SrZnGa (space group Imm2, orthorhombic) | r²SCAN | crystallographic density D<sub>x</sub> 5.26 g/cm^3 | energy relative to competing phases -2 meV per atom | E<sub>coh</sub> 2.46 eV/atom | electronic DOS g(E<sub>F</sub>) 0.40 per eV per atom
Hf3Fe8Ga (space group P3m1) | r²SCAN | crystallographic density D<sub>x</sub> 10.38 g/cm^3 | energy relative to competing phases 57 meV per atom | E<sub>coh</sub> 5.12 eV/atom | electronic DOS g(E<sub>F</sub>) 0.54 per eV per atom
Sr2CuTeO6 (space group I4/m) | r2SCAN+U | crystallographic density D<sub>x</sub> 6.11 g/cm^3 | energy relative to competing phases -12 meV per atom
Ta<sub>3</sub>NbW (space group I4mm, tetragonal) | r²SCAN | crystallographic density D<sub>x</sub> 15.53 g/cm^3 | energy relative to competing phases 16 meV per atom | E<sub>coh</sub> 7.69 eV/atom | electronic DOS g(E<sub>F</sub>) 1.10 per eV per atom
Ti<sub>3</sub>Co<sub>4</sub>Zn (space group R-3m, rhombohedral) | r²SCAN | crystallographic density D<sub>x</sub> 7.28 g/cm^3 | energy relative to competing phases -14 meV per atom | E<sub>coh</sub> 4.67 eV/atom | electronic DOS g(E<sub>F</sub>) 0.33 per eV per atom
Zr<sub>3</sub>CdO (space group Cmcm, orthorhombic) | r²SCAN | crystallographic density D<sub>x</sub> 7.33 g/cm^3 | energy relative to competing phases 29 meV per atom | E<sub>coh</sub> 5.42 eV/atom | electronic DOS g(E<sub>F</sub>) 0.55 per eV per atom
ordered CdSiAs<sub>1.5</sub>P<sub>0.5</sub> (space group C2, monoclinic) | r²SCAN | crystallographic density D<sub>x</sub> 4.80 g/cm^3 | energy relative to competing phases 3 meV per atom | E<sub>coh</sub> 3.16 eV/atom
Y4Hf3O12 (space group P-1) | r²SCAN | crystallographic density D<sub>x</sub> 7.20 g/cm^3 | energy relative to competing phases -16 meV per atom | E<sub>coh</sub> 7.54 eV/atom
EuB<sub>2</sub>S<sub>4</sub> (space group P2<sub>1</sub>/c, monoclinic) | r²SCAN | crystallographic density D<sub>x</sub> 3.86 g/cm^3 | energy relative to competing phases -7 meV per atom | E<sub>coh</sub> 4.84 eV/atom
Sc<sub>6</sub>Mg<sub>3</sub>O (space group R-3m, rhombohedral) | r²SCAN | crystallographic density D<sub>x</sub> 2.79 g/cm^3 | energy relative to competing phases 82 meV per atom | E<sub>coh</sub> 3.81 eV/atom | electronic DOS g(E<sub>F</sub>) 0.85 per eV per atom
rocksalt magnesium selenide | r2SCAN+rVV10 | crystallographic density D<sub>x</sub> 4.23 g/cm^3 | energy relative to competing phases -720 meV per atom | E<sub>coh</sub> 3.73 eV/atom [experiment: density 4.21 g/cm³ (rock salt); MgSe (phase not stated): cohesive energy 662 kJ/mol (heats of formation)]
La<sub>2</sub>Al<sub>7</sub> (space group P-3m1, trigonal) | r²SCAN | crystallographic density D<sub>x</sub> 4.06 g/cm^3 | energy relative to competing phases 33 meV per atom | E<sub>coh</sub> 4.06 eV/atom | electronic DOS g(E<sub>F</sub>) 0.34 per eV per atom
V<sub>12</sub>CrSi<sub>3</sub> (space group Pmmm, orthorhombic) | r²SCAN | crystallographic density D<sub>x</sub> 6.05 g/cm^3 | energy relative to competing phases 15 meV per atom | E<sub>coh</sub> 4.95 eV/atom | electronic DOS g(E<sub>F</sub>) 0.97 per eV per atom
Sc3AsSe2 (space group C2/c) | r²SCAN | crystallographic density D<sub>x</sub> 4.98 g/cm^3 | energy relative to competing phases 5 meV per atom | E<sub>coh</sub> 5.12 eV/atom | electronic DOS g(E<sub>F</sub>) 0.48 per eV per atom
orthorhombic indium monosulfide (space group Pnnm, orthorhombic) | r2SCAN+rVV10 | crystallographic density D<sub>x</sub> 5.15 g/cm^3 | energy relative to competing phases -35 meV per atom | E<sub>coh</sub> 3.57 eV/atom [experiment: density 5.18 g/cm³]
AgTaS<sub>2</sub> (space group P6<sub>3</sub>mc, hexagonal) | r2SCAN+rVV10 | crystallographic density D<sub>x</sub> 8.22 g/cm^3 | energy relative to competing phases 48 meV per atom | E<sub>coh</sub> 5.29 eV/atom